DFT results

Compound	Symmetry	Case	Functional	Remark	Result	experiment
R-Nb2O5	-	-	DFT-HSE06	-	computed smallest direct gap 4.44 eV; computed E_gap with SO coupling 3.72 eV	Nb2O5 (U3O8 type): band gap 3.3 eV; Nb2O5 (orthorhombic, Pbam): band gap 3.5 eV
NaTcO3	P21/m	-	DFT-r2SCAN	-	shear modulus G 71 GPa; Young's modulus (Y) 176 GPa	-
orthorhombic SrSnO3	Pnma	interstitial H	the study of a defect (r2SCAN, against HSE06's band edges)	-	E_form (mid-gap Fermi level, growth conditions favoring the defect) 0.16 eV	-
Sr3ZrSi2O9	P21/c	-	DFT-r2SCAN	-	density 4.28 g/cm^3; energy above the lowest-energy combination of other phases 4 meV atom⁻¹; cohesive energy 6.44 eV per atom	-
MgSeO3	Pnma	-	DFT-r2SCAN	-	density 4.42 g/cm^3; energy above the lowest-energy combination of other phases 37 meV atom⁻¹; cohesive energy 4.31 eV per atom	-
Ba4CuZn3Si19	R3c	-	DFT-r2SCAN	-	incompressibility 73 GPa	-
Nd3Si6N11	P4bm	-	HSEsol	-	average volume per atom 12.1 A^3/atom	-
HoHfPt6	P4/mmm	-	DFT-r2SCAN	-	density 19.07 g/cm^3; energy above the lowest-energy combination of other phases -4 meV atom⁻¹; N(EF) 0.39 per eV per atom	-
LuCuSe2	C2/m	-	DD-r2SCANH with spin-orbit coupling	-	bandgap difference (lowest direct − fundamental, DD-r2SCANH) 0.10 eV	-
Ca2Pd3O5	P42/nmc	-	DFT-r2SCAN	-	shear modulus G 56 GPa; Young's modulus (Y) 150 GPa	-
Sn2Nb2O7	P-1	(100) surface	r2SCAN+rVV10	-	IP 5.60 eV	-
HfZr2Ni2	C2/m	-	DFT-r2SCAN	-	shear modulus G 36 GPa; Young's modulus (Y) 98 GPa	-
La6PtGa2	P-62m	-	DFT-r2SCAN	-	shear modulus G 13 GPa; Young's modulus (Y) 35 GPa	-
CsLaRu4As4	P4/mmm	-	DFT-r2SCAN	-	net spin moment 0.00 μ_B/atom	-
NbRe	Pm-3m	-	DFT-r2SCAN	-	density 14.28 g/cm^3; energy above the lowest-energy combination of other phases -83 meV atom⁻¹; cohesive energy 7.25 eV per atom; N(EF) 0.22 per eV per atom	Nb0.5Re0.5 (alloy, σ, P42/mnm): density 14.4 g/cm³
AgBeGaO3	R3m	(11-20) surface	DFT-r2SCAN	-	IP 5.51 eV	-
KB5C	P4mm	-	r2SCAN+rVV10	-	net spin moment 0.00 μ_B/atom	-
Li6BaCa3P2N8(10-11) surface	P-3m1	-	DFT-r2SCAN	perhaps lowered by a distortion	surface energy 0.80 J/m²	-
Ni7In4Ge3(0001) surface	P6/m	slab: large	DFT-r2SCAN	-	meta-GGA (r2SCAN) adsorption energy for *H -0.76 eV; meta-GGA (r2SCAN) adsorption energy for *S -1.50 eV; r2SCAN adsorption energy of H relative to that of S 0.74 eV	-
Ca5Si3(10-12) surface	P63/mcm	-	DFT-r2SCAN	-	surface energy 0.56 J/m²	-
PbLa6HfO12	R-3	-	DFT-HSE06	-	computed smallest direct gap 4.09 eV	-
Mo2Mn6Si2B3(001) surface	Pmmn	-	DFT-r2SCAN	on the Mn side of (001), with the saddle 0.46 eV below the gas	r2SCAN N2(g) dissociative chemisorption barrier 0.00 eV	-
marcasite-type RuTe2	-	-	r2SCAN+rVV10	-	density 8.63 g/cm^3; energy above the lowest-energy combination of other phases -413 meV atom⁻¹; cohesive energy 4.31 eV per atom	RuTe2 (pyrite, Pa-3): density 9.066 g/cm³
Sr3PtHfSnO9	P21/c	-	DFT-r2SCAN	-	incompressibility 172 GPa	-
Li2HfTe3	C2/m	-	DFT-HSE06	-	computed bandgap 1.12 eV	-
Y3Ni2RhSb3(010) surface	Imm2	non-spin-polarized	DFT-PBEsol	-	surface energy 1.32 J/m²	-
ScNbN2	P63/mmc	neutral N vacancy, N-rich	DFT-r2SCAN	-	E_form 4.48 eV	-
LiVF6	R3	-	r2SCAN+U+rVV10	-	exfoliation energy 11.2 meV/Å^2	-
CsBa11Th4Au24Zn8	P6mm	-	DFT-r2SCAN	-	average volume per atom 27.1 A^3/atom	-
SrGdO2F	Pnma	-	DFT-r2SCAN	the magnetic order is undecided	largest site-resolved magnetic moment 6.83 Bohr magnetons; magnetization 0.00 T; energy of the lowest non-ferromagnetic order relative to the ferromagnetic state -1 meV per magnetic atom	-
Ag3PSe4	Pmn21	-	DFT-HSE06	-	average volume per atom 25.3 A^3/atom	-
Mg2RuO4	P4122	-	DFT-r2SCAN	-	shear modulus G 67 GPa; Young's modulus (Y) 177 GPa	-